DFT results

1. SrInClBr2(010) in P21/m, 11.8 Å thick: TASK ionization potential (IP) 6.07 eV
2. RbNaTlBi(11-20) in R3m, 10.6 Å thick: r2SCAN meta-GGA ionization potential (IP) 3.03 eV
3. CdInSbSe(11-20) in R3m, 6.7 Å thick: r2SCAN meta-GGA ionization potential (IP) 5.27 eV
4. Mg2PbS3(11-20) in P-3m1, 5.7 Å thick: DFT (PBEsol) ionization potential (IP) 4.45 eV
5. NaHgF3 in R3c, (11-20) surface, 11.7 Å film: r2SCAN+D3(BJ)-ATM ionization potential (IP) 7.57 eV
6. Hf2S3Se in Pm, sheet, 3 layers: rVV10 ionization potential (IP) 6.13 eV
7. In4P3Sb in R3m, (11-20) surface, 10.7 Å film: SCAN+rVV10 ionization potential (IP) 5.02 eV
8. CaYO2Cl(010) in C2/m, 7.9 Å thick: HISS ionization potential (IP) 6.72 eV
9. ZnSbI in Cmcm, two-dimensional (2D) nanosheet, 1-layer slab: TASK ionization potential (IP) 4.95 eV
10. SrSnS2(100) in Pmn21, 10.4 Å thick: HSE06 hybrid DFT ionization potential (IP) 4.07 eV
11. Sc5AlN6 in Cmmm, (010) surface, 6.6 Å film: r2SCAN meta-GGA ionization potential (IP) 3.34 eV
12. BaZnOS(100) in Pca21, 6.2 Å thick: DFT (PBEsol) ionization potential (IP) 4.12 eV
13. InSeO3F in P-1, (001) surface, 19.6 Å film: vdW-DF3-opt1 ionization potential (IP) 7.22 eV
14. ZrTiGe2O8(100) in Cmm2, 9.6 Å thick: HSE06 hybrid DFT ionization potential (IP) 8.38 eV
15. Sb4STe5 in Cm, two-dimensional (2D) nanosheet, 2 monolayers: r2SCAN+D4 (remark: doubtful) ionization potential (IP) 4.65 eV
16. Ga2AlSb3(10-10) in P63mc, 7.5 Å thick: r2SCAN meta-GGA ionization potential (IP) 4.87 eV
17. Rb4IrO4 in I4/m, (100) surface, 16.3 Å film: r2SCAN+D3(BJ)-ATM (remark: not the ground state) ionization potential (IP) 1.30 eV
18. MgCd2Se3(10-10) in P-3m1, 10.3 Å thick: N12-SX ionization potential (IP) 5.21 eV
19. BeZn2Te3(100) in Imm2, 8.4 Å thick: r2SCAN+rVV10 ionization potential (IP) 5.52 eV
20. Cs2SnBr4I2 in I4/mmm, (100) surface, 11.9 Å film: DFT-LDA ionization potential (IP) 6.17 eV
21. Sb2SSeTe, sheet: DFT-LDA (remark: doubtful) ionization potential (IP) 5.60 eV
22. Mg2ZnO3, (001)-oriented film, approximately 13 Å thick, {100} in cubic notation: HLE17 ionization potential (IP) 6.51 eV
23. Ga6P5As(10-10) in P31m, 17.4 Å thick: HISS ionization potential (IP) 5.88 eV
24. Sr2SbBr, (001)-oriented film, roughly 10 Å in thickness, a {100} face of the cubic parent, outermost antimony substituted with arsenic: r2SCAN meta-GGA ionization potential (IP) 3.60 eV
25. LiSn3BiTe5, (11-20)-oriented film, thickness t ≈ 9 Å (ordered-cell indices), Pb substitution at the outermost Sn sites: r2SCAN meta-GGA ionization potential (IP) 4.43 eV
26. RbSnCl3 in Amm2, (010) surface, 15.2 Å film: DFT (PBEsol) (remark: doubtful: the cells may differ in a second way, such as a distortion that only some of them made, so their differences needn't come from the stated change) ionization potential (IP) 5.29 eV
27. CdS(11-20) in R3m, 10.3 Å thick: HSEsol ionization potential (IP) 6.62 eV [observed: CdS (P63mc): ionisation energy = 7.21 eV]
28. InAlAs2 in P3m1, (11-20) surface, 12.4 Å film: HLE16 ionization potential (IP) 6.29 eV
29. Mg2Cd2S3Se(010) in Cm, 4.1 Å thick: DFT-LDA ionization potential (IP) 6.44 eV
30. ilmenite-type ZnSiO3 in R-3, (11-20) surface, 7.1 Å film: r2SCAN meta-GGA ionization potential (IP) 7.30 eV
31. Ge2Si(001) in C2, 12.1 Å thick hydrogen-passivated film: WC ionization potential (IP) 5.06 eV
32. CaZrO3(0001) in R-3, 10.1 Å thick: HSE12s ionization potential (IP) 5.35 eV